According to r²SCAN, interstitial silver in magnesium aluminium oxide spinel (space group Fd-3m) has a nearest-neighbour distance d_NN of Ag (neighbour: O), charge +4 of 2.02 Å, a nearest-neighbour distance d_NN of Ag (neighbour: O), charge +3 of 2.08 Å, a nearest-neighbour distance d_NN of Ag (neighbour: O), charge +1 of 2.00 Å and a nearest-neighbour distance d_NN of Ag (neighbour: O), charge -1 of 2.17 Å.
According to DD-RSH-CAM, interstitial Ag in YAG (Y3Al5O12) (space group Ia-3d) (remark: the guest may have taken a host atom's site; this charge state isn't settled) has a nearest-neighbour distance d_NN of Ag (neighbour: O), charge -1 of 2.36 Å.
At the HSE level, interstitial Ag in Dy2O3 (space group Ia-3) shows a nearest-neighbour distance d_NN of Ag (neighbour: O), charge +3 of 2.21 Å, a nearest-neighbour distance d_NN of Ag (neighbour: O), charge +2 of 2.21 Å and a nearest-neighbour distance d_NN of Ag (neighbour: O), charge +1 of 2.36 Å.